Calculated properties

PBEsol predicts that Si: silicon with 3 Cu added and 1 Si removed, in charge state +1, structure 7ec893 has an E − E_initial of -1.29 eV.